Simulation summary

According to r2SCAN+rVV10, K3NaSn3Se8 [P4/nbm, No. 125] has a shear modulus G of 11 GPa and an elastic modulus (E) of 27 GPa.